Calculations on monoclinic FeNi₃ in C2/m, No. 12 with r2SCAN yield a spectral width of the hyperbolic regime of 0.00 eV and an interband ε2 averaged over 800–2500 nm of 28.
With r²SCAN+rVV10, we obtain for rhombohedral Fr₂HCl in R3̄m, No. 166 a minimum Fr–H interatomic distance of 3.26 Å and a minimum Fr–Cl interatomic distance of 3.50 Å.